Relaxed structures from a DFT study of P on B's site at the P core of the 30° Shockley partial in BP (F-43m)

They can include metastable forms and reference structures, such as a clean host or a free molecule. Learned potentials proposed many of the starting structures, and made any amorphous part.

The defect in the dipole's cell (B287P289, charge -2), relaxed in r2SCAN:
576
Lattice="17.1489 -15.7539 0.7958 16.2748 15.7539 -0.6512 0 0 12.8304" pbc="T T T"
P 10.001 7.56 -0.273
B 11.876 8.198 -0.17
B 23 8.204 -0.184
B 13.805 2.944 -0.058
P 13.763 4.91 -0.115
P 19.334 4.912 -0.083
B 15.62 5.561 -0.088
B 21.172 5.577 -0.122
P 15.608 7.527 -0.099
P 21.16 7.534 -0.129
B 17.463 8.18 -0.09
P 17.477 10.145 -0.066
P 11.895 10.171 -0.145
B 13.771 10.809 -0.08
B 19.33 10.799 -0.079
P 17.54 2.288 -0.016
B 19.374 2.951 -0.04
P 13.819 12.775 -0.014
P 19.37 12.765 -0.027
B 15.692 13.43 0.013
P 10.326 -0.359 0.098
P 15.796 -0.338 0.091
B 12.124 0.325 0.103
B 17.623 0.323 0.067
P 14.05 -2.966 0.203
B 21.47 -2.277 0.209
B 10.361 -2.324 0.289
B 8.573 -4.957 0.411
B 25.288 -4.856 0.437
P 8.545 -3.002 0.409
P 25.293 -2.855 0.401
P 6.727 -5.606 0.486
B 4.946 -2.332 0.59
B 27.21 -2.251 0.725
P 5.049 -0.345 0.712
B 3.227 0.324 0.773
P 32.962 -0.337 0.928
P 3.372 2.306 0.943
B 31.148 0.333 0.972
B 5.263 2.959 1.006
P 27.366 -0.283 1.089
P 5.304 4.932 1.08
P 9.015 2.479 1.239
B 27.6 3.02 1.232
B 7.178 5.588 1.212
P 27.622 4.96 1.264
B 9.065 8.224 1.303
P 25.768 2.394 1.414
B 10.954 2.966 1.437
P 10.945 4.923 1.389
B 23.934 5.609 1.379
P 23.926 7.549 1.389
B 22.139 2.968 1.506
P 16.553 4.902 1.526
P 22.104 4.927 1.469
B 12.813 5.568 1.464
B 18.4 5.56 1.52
P 12.81 7.537 1.452
P 18.386 7.52 1.511
B 14.675 8.183 1.499
B 20.232 8.176 1.488
P 20.238 10.132 1.509
P 14.692 10.15 1.525
B 16.555 10.802 1.546
B 20.405 0.334 1.641
P 14.749 2.277 1.572
P 20.314 2.297 1.564
B 16.595 2.938 1.573
P 16.599 12.768 1.604
B 18.458 13.428 1.6
B 16.825 -12.775 1.746
P 13.032 -0.362 1.725
P 18.576 -0.331 1.673
P 24.075 -0.272 1.666
B 14.857 0.312 1.684
P 14.969 -13.438 1.756
P 16.87 -10.811 1.806
B 18.73 -10.155 1.819
P 18.747 -8.188 1.845
B 15.04 -7.538 1.85
P 15.026 -5.578 1.844
B 16.87 -4.919 1.827
P 16.826 -2.956 1.782
B 13.12 -2.325 1.808
B 18.668 -2.295 1.774
B 13.189 -10.148 1.859
P 13.195 -8.195 1.882
B 20.609 -7.531 1.88
P 20.602 -5.561 1.867
B 11.331 -4.958 1.905
B 22.461 -4.894 1.921
P 11.299 -3.005 1.883
P 22.43 -2.923 1.859
B 24.283 -2.229 1.917
P 9.369 0.41 1.904
P 24.345 -8.188 2.003
B 9.501 -7.565 1.975
P 9.493 -5.622 1.987
B 25.762 0.536 1.987
P 26.231 -5.542 2.084
B 5.805 -4.975 2.118
B 7.654 -2.413 2.072
B 28.116 -4.918 2.244
P 5.82 -3.027 2.164
P 28.155 -2.947 2.316
B 5.925 0.323 2.347
B 30.057 -2.314 2.393
P 2.28 -0.338 2.365
B 0.456 0.328 2.412
P 7.602 -0.545 2.545
P 30.242 -0.335 2.56
B 28.464 0.335 2.636
P 6.182 2.28 2.617
P 28.514 2.328 2.779
B 8.09 2.928 2.869
P 8.111 4.901 2.865
B 26.701 5.611 2.889
P 9.998 7.544 2.942
B 24.839 3.114 2.981
P 24.84 5.014 2.978
B 9.992 5.557 2.965
B 11.872 8.191 3.041
B 23 8.172 3.024
P 11.901 2.231 3.1
P 23.055 2.335 3.114
B 13.773 2.914 3.137
P 13.747 4.89 3.088
P 19.335 4.906 3.123
B 15.608 5.549 3.118
B 21.174 5.567 3.085
P 15.601 7.518 3.107
P 21.157 7.52 3.079
B 17.458 8.174 3.117
P 17.47 10.139 3.14
P 11.891 10.168 3.066
B 13.766 10.807 3.131
B 19.323 10.794 3.129
B 23.09 0.356 3.217
P 17.543 2.284 3.188
B 19.378 2.945 3.166
P 13.812 12.775 3.198
P 19.357 12.76 3.182
B 15.685 13.429 3.225
P 17.73 -13.441 3.335
P 15.809 -0.341 3.294
P 21.304 -0.314 3.28
B 12.106 0.254 3.342
B 17.639 0.321 3.27
B 14.075 -12.767 3.387
B 19.603 -12.779 3.354
P 14.105 -10.808 3.442
P 19.652 -10.812 3.421
B 15.954 -10.153 3.422
P 15.965 -8.192 3.448
B 17.817 -7.535 3.447
P 17.805 -5.571 3.438
P 14.057 -2.975 3.413
P 19.614 -2.949 3.402
B 15.889 -2.306 3.377
B 21.458 -2.276 3.42
B 21.524 -10.162 3.474
P 21.544 -8.186 3.498
B 12.273 -7.551 3.5
P 12.263 -5.603 3.502
B 14.098 -4.934 3.452
B 19.656 -4.913 3.453
B 10.4 -2.48 3.55
P 10.43 -8.206 3.558
B 23.413 -7.526 3.582
P 23.418 -5.541 3.557
B 8.575 -5.021 3.63
B 25.293 -4.864 3.644
P 8.56 -3.094 3.643
P 25.304 -2.869 3.603
P 10.366 -0.586 3.57
P 6.724 -5.638 3.696
B 4.928 -2.339 3.801
B 27.234 -2.264 3.915
P 4.996 -0.345 3.929
B 25.798 0.531 3.874
B 3.193 0.326 3.996
P 27.475 -0.298 4.188
P 32.944 -0.337 4.154
B 31.123 0.331 4.202
P 3.365 2.308 4.158
B 5.261 2.955 4.222
P 5.302 4.926 4.294
B 27.615 3.024 4.409
B 7.181 5.566 4.434
P 25.792 2.388 4.479
P 27.627 4.96 4.462
B 9.065 8.218 4.515
P 9.122 2.177 4.558
P 10.943 4.879 4.601
B 23.933 5.604 4.615
P 23.926 7.541 4.617
B 10.972 2.897 4.666
B 22.134 2.967 4.724
P 16.552 4.9 4.731
P 22.101 4.925 4.685
B 12.809 5.547 4.672
B 18.399 5.556 4.725
P 12.806 7.522 4.659
P 18.383 7.517 4.717
B 14.672 8.174 4.706
B 20.229 8.169 4.693
P 14.69 10.143 4.732
P 20.231 10.124 4.715
P 24.179 -0.267 4.762
P 14.748 2.271 4.771
P 20.31 2.296 4.779
B 16.594 2.936 4.775
B 16.552 10.797 4.753
P 16.593 12.763 4.811
B 18.448 13.424 4.808
P 13.067 -0.371 4.931
P 18.568 -0.331 4.897
B 14.879 0.307 4.889
B 20.389 0.333 4.871
P 14.963 -13.438 4.969
B 16.821 -12.775 4.958
P 16.868 -10.811 5.016
B 18.729 -10.154 5.028
B 16.87 -4.92 5.036
P 16.827 -2.958 4.992
B 13.135 -2.34 5.023
B 18.666 -2.296 4.985
B 9.333 0.224 5.04
B 13.193 -10.148 5.065
P 13.198 -8.198 5.092
P 18.747 -8.187 5.054
B 15.041 -7.54 5.059
B 20.609 -7.53 5.089
P 15.027 -5.582 5.054
P 20.604 -5.558 5.075
B 11.35 -5.002 5.14
B 22.467 -4.89 5.127
P 11.33 -3.067 5.12
P 22.44 -2.915 5.063
B 24.306 -2.222 5.108
P 24.347 -8.2 5.219
B 9.507 -7.591 5.188
P 9.508 -5.661 5.199
P 26.228 -5.544 5.296
B 5.796 -4.989 5.321
B 7.641 -2.466 5.285
P 5.804 -3.044 5.369
B 28.11 -4.915 5.457
P 28.144 -2.939 5.533
B 30.04 -2.309 5.608
P 7.638 -0.566 5.638
P 2.262 -0.341 5.576
B 0.455 0.329 5.619
B 5.922 0.303 5.551
P 30.156 -0.326 5.794
P 6.191 2.263 5.829
B 28.313 0.359 5.873
P 28.469 2.335 5.992
B 8.127 2.848 6.084
P 8.127 4.86 6.071
B 26.709 5.59 6.098
P 10.001 7.534 6.148
B 24.901 2.959 6.181
P 24.873 4.929 6.182
B 9.999 5.542 6.171
B 11.873 8.185 6.246
B 22.996 8.186 6.23
P 11.963 2.258 6.321
P 23.08 2.314 6.316
P 13.762 4.9 6.297
P 19.332 4.908 6.331
B 15.617 5.556 6.325
B 21.17 5.57 6.293
P 15.605 7.521 6.315
P 21.156 7.524 6.286
B 17.459 8.175 6.325
P 17.469 10.139 6.349
P 11.892 10.162 6.271
B 13.767 10.804 6.335
B 19.32 10.791 6.336
B 23.224 0.36 6.399
P 17.539 2.285 6.396
B 13.809 2.933 6.353
B 19.373 2.948 6.373
P 13.814 12.771 6.402
P 19.348 12.756 6.389
B 15.685 13.428 6.43
P 17.731 -13.44 6.544
P 15.809 -0.342 6.507
P 21.375 -0.315 6.468
B 12.143 0.296 6.511
B 17.63 0.321 6.483
B 14.053 -12.774 6.598
B 19.601 -12.775 6.565
P 19.651 -10.81 6.63
B 15.949 -10.156 6.631
P 17.806 -5.57 6.646
P 14.063 -2.979 6.625
P 19.619 -2.944 6.608
B 15.891 -2.307 6.588
B 21.469 -2.276 6.624
P 10.352 -0.39 6.605
P 14.096 -10.812 6.653
B 21.524 -10.163 6.684
P 15.963 -8.193 6.657
P 21.544 -8.187 6.707
B 12.277 -7.568 6.72
B 17.816 -7.535 6.656
P 12.27 -5.623 6.724
B 14.101 -4.94 6.665
B 19.658 -4.91 6.66
B 10.385 -2.374 6.697
P 10.432 -8.224 6.772
B 23.414 -7.527 6.79
P 23.416 -5.54 6.766
B 8.589 -5.042 6.818
P 8.585 -3.127 6.821
P 25.292 -2.856 6.817
P 6.724 -5.63 6.9
B 25.288 -4.858 6.854
B 4.914 -2.345 7.003
B 27.21 -2.252 7.141
P 4.961 -0.346 7.126
B 3.169 0.33 7.199
P 32.949 -0.338 7.345
B 31.14 0.332 7.388
P 3.363 2.308 7.365
B 5.267 2.947 7.431
P 27.366 -0.283 7.505
P 5.305 4.92 7.5
B 7.188 5.551 7.635
B 27.601 3.018 7.65
P 27.622 4.957 7.684
B 9.067 8.216 7.718
P 9.142 2.227 7.804
P 25.768 2.394 7.831
P 10.957 4.896 7.814
B 23.935 5.605 7.796
P 23.927 7.545 7.805
B 10.999 2.922 7.878
B 22.139 2.967 7.921
P 16.557 4.905 7.94
P 22.104 4.926 7.884
B 12.82 5.558 7.881
B 18.403 5.561 7.934
P 12.811 7.53 7.868
P 18.387 7.521 7.925
B 14.675 8.18 7.914
B 20.232 8.175 7.901
P 14.69 10.148 7.94
P 20.237 10.13 7.922
P 14.762 2.282 7.986
P 20.314 2.298 7.979
B 16.603 2.942 7.988
B 16.552 10.8 7.962
P 16.593 12.766 8.021
B 18.449 13.426 8.017
P 7.666 -0.555 8.088
P 13.058 -0.351 8.133
P 18.579 -0.33 8.09
P 24.075 -0.272 8.082
B 14.876 0.317 8.097
B 20.406 0.335 8.058
P 14.966 -13.438 8.172
B 16.82 -12.774 8.163
P 16.868 -10.811 8.223
B 18.727 -10.153 8.235
B 16.871 -4.919 8.245
P 16.829 -2.956 8.201
B 13.128 -2.318 8.22
B 18.669 -2.294 8.191
B 9.386 0.282 8.157
B 13.191 -10.153 8.281
P 13.199 -8.203 8.307
P 18.745 -8.187 8.261
B 15.041 -7.54 8.27
B 20.606 -7.529 8.295
P 15.029 -5.581 8.265
P 20.601 -5.559 8.282
B 11.335 -4.958 8.326
B 22.459 -4.889 8.334
P 11.305 -2.996 8.295
P 22.429 -2.92 8.273
B 24.282 -2.227 8.332
P 24.35 -8.206 8.42
B 9.508 -7.582 8.393
P 9.506 -5.648 8.405
B 7.661 -2.455 8.414
B 25.762 0.536 8.404
P 26.231 -5.546 8.499
B 5.804 -4.978 8.526
P 5.816 -3.03 8.563
B 28.115 -4.92 8.659
P 28.154 -2.948 8.732
B 6 0.291 8.707
B 30.056 -2.315 8.809
P 2.258 -0.339 8.788
B 0.441 0.329 8.831
P 30.24 -0.336 8.978
P 6.213 2.257 9.029
B 28.463 0.335 9.054
P 28.514 2.327 9.197
B 8.132 2.879 9.311
P 8.126 4.884 9.282
B 26.701 5.615 9.31
B 24.839 3.116 9.398
P 24.84 5.016 9.396
B 10.002 5.558 9.38
P 10.002 7.546 9.356
B 23.005 8.182 9.437
P 11.964 2.278 9.536
P 23.055 2.336 9.53
P 13.766 4.908 9.508
P 19.338 4.91 9.539
B 15.621 5.561 9.534
B 21.177 5.571 9.5
P 15.609 7.526 9.523
P 21.161 7.527 9.493
B 11.875 8.193 9.455
B 17.463 8.18 9.532
P 11.892 10.17 9.481
B 13.768 10.808 9.546
B 19.328 10.799 9.542
B 23.09 0.357 9.633
P 17.547 2.289 9.605
B 13.813 2.943 9.564
B 19.382 2.949 9.582
P 17.475 10.144 9.555
P 13.813 12.775 9.615
P 19.366 12.766 9.592
B 15.686 13.429 9.643
P 15.813 -0.335 9.712
P 21.304 -0.313 9.696
B 12.109 0.312 9.71
B 17.643 0.325 9.688
P 17.725 -13.441 9.751
B 14.074 -12.769 9.805
B 19.597 -12.776 9.771
P 19.649 -10.81 9.835
B 15.953 -10.154 9.84
P 14.055 -2.964 9.828
P 19.614 -2.947 9.818
B 15.889 -2.3 9.794
B 21.458 -2.274 9.835
P 10.293 -0.352 9.789
P 14.105 -10.811 9.861
B 21.522 -10.16 9.887
P 15.966 -8.192 9.866
P 21.544 -8.183 9.91
B 12.271 -7.544 9.921
B 17.817 -7.534 9.864
P 12.258 -5.59 9.92
P 17.806 -5.57 9.855
B 14.096 -4.926 9.869
B 19.656 -4.911 9.869
B 10.365 -2.33 9.892
P 10.429 -8.201 9.982
B 23.411 -7.516 9.986
P 23.417 -5.535 9.964
B 8.582 -4.993 10.014
P 8.564 -3.053 10.013
P 25.304 -2.867 10.016
P 6.731 -5.622 10.105
B 25.293 -4.86 10.055
B 4.94 -2.332 10.207
B 27.234 -2.263 10.33
P 5.041 -0.341 10.324
B 25.798 0.531 10.291
B 3.215 0.324 10.385
P 27.475 -0.298 10.604
P 32.945 -0.338 10.575
B 31.124 0.33 10.621
P 3.369 2.305 10.562
B 5.264 2.95 10.625
P 5.304 4.931 10.697
B 27.615 3.025 10.827
B 7.174 5.608 10.82
P 25.792 2.389 10.895
P 27.626 4.963 10.88
B 9.064 8.232 10.922
P 9.125 2.269 11.009
P 10.955 4.913 11.021
B 23.934 5.613 11.031
P 23.926 7.555 11.033
B 10.99 2.942 11.087
B 22.136 2.971 11.14
P 16.558 4.908 11.148
P 22.103 4.93 11.101
B 12.82 5.566 11.089
B 18.404 5.563 11.141
P 12.813 7.535 11.075
P 18.389 7.524 11.132
B 14.678 8.183 11.122
B 20.235 8.18 11.108
P 14.695 10.149 11.147
P 20.241 10.137 11.128
P 24.179 -0.267 11.178
P 14.761 2.288 11.195
P 20.311 2.299 11.196
B 16.604 2.944 11.195
B 16.558 10.802 11.169
P 16.604 12.767 11.227
B 18.464 13.428 11.222
P 7.632 -0.509 11.345
P 13.047 -0.338 11.333
P 18.568 -0.329 11.314
B 14.871 0.323 11.3
B 20.389 0.334 11.288
P 14.964 -13.44 11.386
B 16.821 -12.776 11.375
P 16.869 -10.812 11.432
B 18.728 -10.154 11.443
P 16.825 -2.954 11.408
B 13.119 -2.307 11.427
B 18.666 -2.294 11.401
B 9.34 0.32 11.364
B 13.192 -10.145 11.481
P 13.197 -8.194 11.507
P 18.747 -8.187 11.469
B 15.04 -7.536 11.474
B 20.609 -7.528 11.502
P 15.026 -5.577 11.469
P 20.605 -5.557 11.489
B 11.325 -4.938 11.531
B 16.869 -4.917 11.451
B 22.467 -4.887 11.539
P 11.291 -2.973 11.497
P 22.44 -2.914 11.477
B 24.306 -2.221 11.523
P 24.341 -8.175 11.613
B 9.501 -7.556 11.605
P 9.492 -5.609 11.613
B 7.655 -2.4 11.633
P 26.228 -5.536 11.706
B 5.808 -4.967 11.733
P 5.828 -3.018 11.771
B 28.111 -4.911 11.871
P 28.146 -2.936 11.948
B 30.042 -2.308 12.024
P 2.296 -0.338 11.985
B 0.477 0.328 12.032
B 6.011 0.315 11.964
P 30.158 -0.325 12.211
P 6.193 2.288 12.228
B 28.314 0.359 12.29
P 28.47 2.334 12.407
B 8.069 3.011 12.437
P 8.102 4.958 12.448
B 26.707 5.601 12.512
B 24.901 2.962 12.596
P 24.873 4.934 12.597
B 9.994 5.585 12.577
P 11.95 2.288 12.74
P 23.08 2.316 12.731
B 23.225 0.361 12.814
P 21.376 -0.316 12.883
P 17.737 -13.441 12.957
B 14.053 -12.773 13.014
B 19.606 -12.778 12.975
P 19.654 -10.812 13.042
B 15.95 -10.155 13.046
P 19.619 -2.944 13.023
B 15.883 -2.302 13
P 14.097 -10.811 13.067
B 21.525 -10.161 13.093
P 15.964 -8.192 13.071
P 21.545 -8.184 13.118
B 12.269 -7.548 13.122
B 17.817 -7.534 13.07
P 12.255 -5.594 13.121
P 17.806 -5.569 13.061
B 14.093 -4.928 13.073
B 19.659 -4.91 13.075
P 10.426 -8.206 13.183
B 23.412 -7.518 13.198
P 23.416 -5.536 13.177
